r2SCAN-D4/SMD//B3LYP-D4 run on Si–N bond-breaking reaction between NH3 and Si(NH2)2F-NHSiH3 (silicon nitride in the cluster approximation) under aqueous conditions, 3 additional explicit H₂O, etchant at 1 mol L⁻¹, associative reaction path (remark: this method missed its lab check; the vibrations don't confirm a saddle) finished: Gibbs free energy difference ΔG at 25 °C of transition state 1 (Si-O formation accompanied by H transfer) with respect to the sum of the isolated reactants = 44.9 kJ mol⁻¹
DFT (r2SCAN) run on cubic triniobium aluminide in Pm-3n, niobium-on-aluminum antisite defect (remark: the lattice has imaginary phonons in one or more functionals) finished: defect relaxation volume (216-site supercell) = 2.9 Å^3, shortest defect–Nb distance = 2.94 Å, Bader charge on the Nb point-defect atom = -0.22 e